DFT results

Formula; Symmetry; Case; Method; Remark; Result
clean a-Al2O3 slab; -; N atom (bonded to 2 C and Si, and to Al of the surface) of intact adsorbed SiMe3(NMe2), areal coverage of 0.90 per square nanometer; r2SCAN+rVV10; "one small patch, and a learned potential made the glass; at best metastable, as a reacted form is lower"; "d(N–C) 1.49 angstrom; d(N–Si) 1.83 angstrom; d(N–Al_surf) 2.01 angstrom; vertical distance above the highest heavy atom of the adsorbate-free surface 1.7 angstrom"
hydroxylated monoclinic ZrO2(001), with 7.5 bridging OH per nm²; -; "N atom (in C12H29N3Ta; bonded to C and Ta) of the adsorbed product of the step O-H* + Ta(NtBu)(NEt2)3 → O-Ta(NtBu)(NEt2)2* + HNEt2, coverage 0.93 per nm²"; r2SCAN+rVV10; the product may have lower forms; "d(N–C) 1.44 angstrom; d(N–Ta) 1.78 angstrom; vertical distance above the highest heavy atom of the adsorbate-free surface 2.2 angstrom"
bare Ge(100), with buckled dimers (p(2×2)); -; "N atom (bonded to 2 C and Sn, and to Ge of the surface; one of 2 alike) of intact adsorbed Sn(NMe2)4, coverage 0.78 per nm²"; r2SCAN+rVV10; at best metastable, as a reacted form is lower; "d(N–C) 1.47 angstrom; d(N–Sn) 2.23 angstrom; d(N–Ge_surf) 2.06 angstrom; vertical distance above the highest heavy atom of the adsorbate-free surface 1.2 angstrom"
4H-SiC; P63mc; S on C's site next to interstitial N, 4H polytype, charge +1, C1 symmetry; PBEsol at r2SCAN's lattice; -; length of the defect's N-C bond 1.418 angstrom
bare Ru(0001); -; N atom (bonded to C and W, and to Ru of the surface) of intact adsorbed W(NtBu)2(NMe2)2, coverage 0.63 per nm²; r2SCAN+rVV10; "partly dissociated, with a bond stretched by over 18%; at best metastable, as a reacted form is lower"; "d(N–C) 1.47 angstrom; d(N–W) 1.90 angstrom; d(N–Ru_surf) 2.06 angstrom; vertical distance above the highest heavy atom of the adsorbate-free surface 2.2 angstrom"
clean (-111)-oriented monoclinic HfO2 surface; -; "N atom (in C4H12HfN2; bonded to 2 C and Hf, and to Hf of the surface) of the adsorbed product of the step Hf(NMe2)3* → Hf(NMe2)2* + NMe2* (earlier: Hf(NMe2)4 dissociates at its bond to NMe2), areal coverage of 0.76 per square nanometer"; r2SCAN+rVV10; the product may have lower forms; "d(N–C) 1.48 angstrom; d(N–Hf) 2.13 angstrom; d(N–Hf_surf) 2.34 angstrom; vertical distance above the highest heavy atom of the adsorbate-free surface 1.2 angstrom"
distorted form of the adsorbate-free c-TaN(100) surface; -; "N atom (in C12H30N4W; bonded to 2 C and W) of reacted W(NtBu)2(NMe2)2 (split into C10H24N3W (on N and Ta) and C2H6N (on Ta)), areal coverage of 0.65 per square nanometer"; r2SCAN+rVV10; "the thin slab distorts; the surface is metastable, as it has a lower form; other products may be lower"; "d(N–C) 1.45 angstrom; d(N–W) 1.98 angstrom; vertical distance above the highest heavy atom of the adsorbate-free surface 3.0 angstrom"
β-Si3N4(0001) with 6.0 OH and 6.0 NH per nm²; -; "N atom (in C16H40N4Ta, which has no bond to the surface; bonded to C and Ta) of reacted Ta(NtBu)(NEt2)3 (turned into C16H40N4Ta (with H from the slab, with no bond to the surface)), coverage 0.67 per nm²"; r2SCAN+rVV10; "the surface is metastable, as it has a lower form; other products may be lower"; "d(N–C) 1.44 angstrom; d(N–Ta) 1.77 angstrom; vertical distance above the highest heavy atom of the adsorbate-free surface 5.3 angstrom"
F-terminated α-cristobalite SiO2(101) (4.9 F/nm²); -; N atom (bonded to 2 C and Zr, and to Si of the surface) of intact adsorbed Zr(NMe2)4, areal coverage of 0.61 per square nanometer; r2SCAN+rVV10; at best metastable, as a reacted form is lower; "d(N–C) 1.48 angstrom; d(N–Zr) 2.33 angstrom; d(N–Si_surf) 1.85 angstrom; vertical distance above the highest heavy atom of the adsorbate-free surface 0.3 angstrom"
anatase TiO2(001) hydroxylated to 4.7 terminal OH groups/nm²; -; N atom (bonded to 2 C, and to Ti of the surface) of intact adsorbed pyridine, areal coverage of 0.78 per square nanometer; r2SCAN+rVV10; the real surface's full reconstruction is left out; "d(N–C) 1.34 angstrom; d(N–Ti_surf) 2.35 angstrom; vertical distance above the highest heavy atom of the adsorbate-free surface 0.6 angstrom"
clean (111) surface of iridium; -; "N atom (in a molecule with no bond to the surface; bonded to 2 C and Si) of intact adsorbed SiH3(NiPr2), areal coverage of 0.98 per square nanometer"; r2SCAN+rVV10; at best metastable, as a reacted form is lower; "d(N–C) 1.47 angstrom; d(N–Si) 1.72 angstrom; vertical distance above the highest heavy atom of the adsorbate-free surface 4.5 angstrom"